| formula | space group | functional | formation energy per atom [eV atom⁻¹] |
|---|---|---|---|
| CoPdNi | P3m1 | PET-OMat-S (machine-learned potential) | 0.07 |